DFT results

crystal & case & functional & remark & fraction of reflected electrons that keep their in-plane wavevector & fraction of electrons reflected into another band \\
\hline
Al-terminated CsCl-type RuAl(100) roughened by 0.5 monolayer of its own atoms on random lattice sites & mean over 2 configurations, 142 Å² surface unit cell & r²SCAN & not checked against measurements; a wider cell would probably scatter more & 0.45 & 0.31 \\